r²SCAN+rVV10 predicts that tin-119 Mössbauer spectra of rhombohedral K3Bi3SnS8 in R-3m, No. 166 has an isomeric shift of Sn referred to CaSnO3 or SnO2 of 1.07 mm/s, a ΔEQ(Sn) of -0.09 mm/s, an electric field gradient Vzz at Sn of 1.08 ×10²¹ V/m² and a (Vxx − Vyy)/Vzz at the Sn site of 0.00.
r2SCAN gives tin-119 Mössbauer spectra of trigonal ZnSnTeO6 in P-31c, No. 163 an isomeric shift of Sn referred to CaSnO3 or SnO2 of 0.02 mm/s, a ΔEQ(Sn) of 0.00 mm/s, an electric field gradient Vzz at Sn of 0.02 ×10²¹ V/m² and a (Vxx − Vyy)/Vzz at the Sn site of 0.00.
r²SCAN+rVV10 gives tin-119 Mössbauer spectra of monoclinic La6SnBi2Te3 in C2/m, No. 12 an isomeric shift of Sn referred to CaSnO3 or SnO2 of 1.96 mm/s, a ΔEQ(Sn) of -0.13 mm/s, an electric field gradient Vzz at Sn of 1.49 ×10²¹ V/m² and a (Vxx − Vyy)/Vzz at the Sn site of 0.47.
r²SCAN+rVV10 gives tin-119 Mössbauer spectra of orthorhombic CaSn2S5 in Pmmn, No. 59 an isomeric shift of Sn referred to CaSnO3 or SnO2 of 1.36 mm/s, a ΔEQ(Sn) of 1.32 mm/s, an electric field gradient Vzz at Sn of -14.0 ×10²¹ V/m² and a (Vxx − Vyy)/Vzz at the Sn site of 0.95.
r2SCAN predicts that tin-119 Mössbauer spectra of tetragonal HfSnO4 in I4_1/a, No. 88 has an isomeric shift of Sn referred to CaSnO3 or SnO2 of 0.33 mm/s, a ΔEQ(Sn) of -0.98 mm/s, an electric field gradient Vzz at Sn of 11.8 ×10²¹ V/m² and a (Vxx − Vyy)/Vzz at the Sn site of 0.00.
r2SCAN predicts that tin-119 Mössbauer spectra of cubic Ca6SnO8 in Fm-3m, No. 225 has an isomeric shift of Sn referred to CaSnO3 or SnO2 of 0.24 mm/s and a ΔEQ(Sn) of 0.00 mm/s.
r2SCAN predicts that the 119Sn Mössbauer spectrum of Mg3Ni4Sn2 in P-3m1 has an isomeric shift of Sn referred to CaSnO3 or SnO2 of 1.44 mm/s, a ΔEQ(Sn) of -0.34 mm/s, an electric field gradient Vzz at Sn of 4.07 ×10²¹ V/m² and a (Vxx − Vyy)/Vzz at the Sn site of 0.00.
r2SCAN gives tin-119 Mössbauer spectra of tetragonal MgGa2SnN4 in I-42m, No. 121 an isomeric shift of Sn referred to CaSnO3 or SnO2 of 0.97 mm/s, a ΔEQ(Sn) of 0.41 mm/s, an electric field gradient Vzz at Sn of -4.92 ×10²¹ V/m² and a (Vxx − Vyy)/Vzz at the Sn site of 0.00.
r2SCAN gives tin-119 Mössbauer spectra of orthorhombic Ti2TaSn in Cmcm, No. 63 an isomeric shift of Sn referred to CaSnO3 or SnO2 of 1.47 mm/s, a ΔEQ(Sn) of 0.14 mm/s, an electric field gradient Vzz at Sn of -1.54 ×10²¹ V/m² and a (Vxx − Vyy)/Vzz at the Sn site of 0.72.
r2SCAN predicts that tin-119 Mössbauer spectra of trigonal TiVSnC in P-3m1, No. 164 has an isomeric shift of Sn referred to CaSnO3 or SnO2 of 2.01 mm/s, a ΔEQ(Sn) of 2.31 mm/s, an electric field gradient Vzz at Sn of -27.9 ×10²¹ V/m² and a (Vxx − Vyy)/Vzz at the Sn site of 0.00.
r²SCAN+rVV10 predicts that the 119Sn Mössbauer spectrum of Cs2SnAs2Te6 in P-3 has an isomeric shift of Sn referred to CaSnO3 or SnO2 of 1.83 mm/s, a ΔEQ(Sn) of 0.17 mm/s, an electric field gradient Vzz at Sn of -2.11 ×10²¹ V/m² and a (Vxx − Vyy)/Vzz at the Sn site of 0.00.
r2SCAN gives tin-119 Mössbauer spectra of hexagonal Zr6CoSn2 in P-62m, No. 189 an isomeric shift of Sn referred to CaSnO3 or SnO2 of 1.73 mm/s, a ΔEQ(Sn) of -1.35 mm/s, an electric field gradient Vzz at Sn of 16.2 ×10²¹ V/m² and a (Vxx − Vyy)/Vzz at the Sn site of 0.00.
r2SCAN gives tin-119 Mössbauer spectra of monoclinic La3Al4Sn2 in C2/m, No. 12 an isomeric shift of Sn referred to CaSnO3 or SnO2 of 1.68 mm/s, a ΔEQ(Sn) of 0.53 mm/s, an electric field gradient Vzz at Sn of -6.43 ×10²¹ V/m² and a (Vxx − Vyy)/Vzz at the Sn site of 0.04.
r2SCAN gives tin-119 Mössbauer spectra of tetragonal Ba2Ag4SnGe3 in P-4m2, No. 115 an isomeric shift of Sn referred to CaSnO3 or SnO2 of 2.22 mm/s, a ΔEQ(Sn) of 1.47 mm/s, an electric field gradient Vzz at Sn of -17.7 ×10²¹ V/m² and a (Vxx − Vyy)/Vzz at the Sn site of 0.00.
r²SCAN+rVV10 predicts that tin-119 Mössbauer spectra of monoclinic Tl3NpSn2S6 in C2/m, No. 12 has an isomeric shift of Sn referred to CaSnO3 or SnO2 of 3.33 mm/s, a ΔEQ(Sn) of 0.06 mm/s, an electric field gradient Vzz at Sn of -0.63 ×10²¹ V/m² and a (Vxx − Vyy)/Vzz at the Sn site of 0.61.
r²SCAN+rVV10 gives tin-119 Mössbauer spectra of tetragonal Sr2SnSb2 in P4/mbm, No. 127 an isomeric shift of Sn referred to CaSnO3 or SnO2 of 2.79 mm/s, a ΔEQ(Sn) of 1.92 mm/s, an electric field gradient Vzz at Sn of -23.2 ×10²¹ V/m² and a (Vxx − Vyy)/Vzz at the Sn site of 0.00.
r²SCAN+rVV10 predicts that tin-119 Mössbauer spectra of tetragonal ordered Sn0.5Ge0.5Se2 in P-42c, No. 112 has an isomeric shift of Sn referred to CaSnO3 or SnO2 of 1.62 mm/s, a ΔEQ(Sn) of -0.32 mm/s, an electric field gradient Vzz at Sn of 3.85 ×10²¹ V/m² and a (Vxx − Vyy)/Vzz at the Sn site of 0.00.
r2SCAN gives the 119Sn Mössbauer spectrum of La5In2Sn2 in Cmce an isomeric shift of Sn referred to CaSnO3 or SnO2 of 1.89 mm/s, a ΔEQ(Sn) of -1.27 mm/s, an electric field gradient Vzz at Sn of 15.3 ×10²¹ V/m² and a (Vxx − Vyy)/Vzz at the Sn site of 0.17.
r2SCAN predicts that tin-119 Mössbauer spectra of tetragonal Sc2Pt2Sn in P4/mbm, No. 127 has an isomeric shift of Sn referred to CaSnO3 or SnO2 of 1.76 mm/s, a ΔEQ(Sn) of -0.66 mm/s, an electric field gradient Vzz at Sn of 7.98 ×10²¹ V/m² and a (Vxx − Vyy)/Vzz at the Sn site of 0.00.
r²SCAN+rVV10 gives tin-119 Mössbauer spectra of monoclinic Cd2SnBr6 in C2/m, No. 12 an isomeric shift of Sn referred to CaSnO3 or SnO2 of 4.27 mm/s, a ΔEQ(Sn) of -0.22 mm/s, an electric field gradient Vzz at Sn of 2.51 ×10²¹ V/m² and a (Vxx − Vyy)/Vzz at the Sn site of 0.61.
r2SCAN gives tin-119 Mössbauer spectra of tetragonal Cu4Au4Sn in I4/m, No. 87 an isomeric shift of Sn referred to CaSnO3 or SnO2 of 2.33 mm/s, a ΔEQ(Sn) of 0.12 mm/s, an electric field gradient Vzz at Sn of -1.45 ×10²¹ V/m² and a (Vxx − Vyy)/Vzz at the Sn site of 0.00.
r2SCAN gives tin-119 Mössbauer spectra of rhombohedral K2MnSn3O8 in R3m, No. 160 an isomeric shift of Sn referred to CaSnO3 or SnO2 of 0.29 mm/s, a ΔEQ(Sn) of -0.98 mm/s, an electric field gradient Vzz at Sn of 11.8 ×10²¹ V/m² and a (Vxx − Vyy)/Vzz at the Sn site of 0.07.
r2SCAN gives tin-119 Mössbauer spectra of tetragonal Pd6AgSn in P4/mmm, No. 123 an isomeric shift of Sn referred to CaSnO3 or SnO2 of 1.48 mm/s, a ΔEQ(Sn) of 0.29 mm/s, an electric field gradient Vzz at Sn of -3.49 ×10²¹ V/m² and a (Vxx − Vyy)/Vzz at the Sn site of 0.00.
r²SCAN+rVV10 gives tin-119 Mössbauer spectra of orthorhombic Ga4SnSe7 in Pmn2_1, No. 31 an isomeric shift of Sn referred to CaSnO3 or SnO2 of 3.46 mm/s, a ΔEQ(Sn) of 1.29 mm/s, an electric field gradient Vzz at Sn of -14.4 ×10²¹ V/m² and a (Vxx − Vyy)/Vzz at the Sn site of 0.69.
r2SCAN predicts that tin-119 Mössbauer spectra of hexagonal Ni4PtSn in P6/mmm, No. 191 has an isomeric shift of Sn referred to CaSnO3 or SnO2 of 1.15 mm/s, a ΔEQ(Sn) of 0.83 mm/s, an electric field gradient Vzz at Sn of -10.0 ×10²¹ V/m² and a (Vxx − Vyy)/Vzz at the Sn site of 0.00.
r²SCAN+rVV10 predicts that tin-119 Mössbauer spectra of yellow-phase cesium tin iodide in Pnma, No. 62 has an isomeric shift of Sn referred to CaSnO3 or SnO2 of 4.00 mm/s, a ΔEQ(Sn) of 0.41 mm/s, an electric field gradient Vzz at Sn of -4.88 ×10²¹ V/m² and a (Vxx − Vyy)/Vzz at the Sn site of 0.34.
r2SCAN predicts that tin-119 Mössbauer spectra of tetragonal sodium hexafluorostannate in P4_2/mnm, No. 136 has an isomeric shift of Sn referred to CaSnO3 or SnO2 of -0.30 mm/s, a ΔEQ(Sn) of 0.30 mm/s, an electric field gradient Vzz at Sn of 3.15 ×10²¹ V/m² and a (Vxx − Vyy)/Vzz at the Sn site of 0.99.
r2SCAN gives tin-119 Mössbauer spectra of tetragonal Sr2Pt4Ga3Sn in P-4m2, No. 115 an isomeric shift of Sn referred to CaSnO3 or SnO2 of 1.71 mm/s, a ΔEQ(Sn) of 0.64 mm/s, an electric field gradient Vzz at Sn of -7.73 ×10²¹ V/m² and a (Vxx − Vyy)/Vzz at the Sn site of 0.00.
r²SCAN+rVV10 predicts that tin-119 Mössbauer spectra of monoclinic LaAgSnSe3 in P2_1/m, No. 11 has an isomeric shift of Sn referred to CaSnO3 or SnO2 of 3.85 mm/s, a ΔEQ(Sn) of 0.68 mm/s, an electric field gradient Vzz at Sn of -8.16 ×10²¹ V/m² and a (Vxx − Vyy)/Vzz at the Sn site of 0.05.
r2SCAN predicts that the 119Sn Mössbauer spectrum of SnSi2O6 in C2/c has an isomeric shift of Sn referred to CaSnO3 or SnO2 of -0.07 mm/s, a ΔEQ(Sn) of 0.44 mm/s, an electric field gradient Vzz at Sn of -4.86 ×10²¹ V/m² and a (Vxx − Vyy)/Vzz at the Sn site of 0.77.
r2SCAN predicts that tin-119 Mössbauer spectra of orthorhombic calcium stannate in Cmcm, No. 63 has an isomeric shift of Sn referred to CaSnO3 or SnO2 of 0.20 mm/s, a ΔEQ(Sn) of -0.48 mm/s, an electric field gradient Vzz at Sn of 5.72 ×10²¹ V/m² and a (Vxx − Vyy)/Vzz at the Sn site of 0.34.
r2SCAN predicts that the 119Sn Mössbauer spectrum of Rh3Sn2Sb2 in P21/c has an isomeric shift of Sn referred to CaSnO3 or SnO2 of 1.94 mm/s, a ΔEQ(Sn) of -1.54 mm/s, an electric field gradient Vzz at Sn of 18.0 ×10²¹ V/m² and a (Vxx − Vyy)/Vzz at the Sn site of 0.46.